Calculations on a Ge dangling bond (backed by two Si and one Ge) with added OH near the interface of SiO2 on relaxed Si0.25Ge0.75(001) (1.4 Å into the Si0.25Ge0.75 from interface 1) with DFT-r2SCAN (remark: one site in one model; shallow levels aren't counted; a lower structure may be missing; its depth differs with its charge) yield a sole stable charge state within the Si0.25Ge0.75 band gap of 0.00 e.